{"compound": "Zr2NiPb", "space_group": "P21/m", "method": "BLYP", "remark": "doubtful: it includes the strain energy of another functional's geometry", "energy of formation [eV per atom]": -0.20}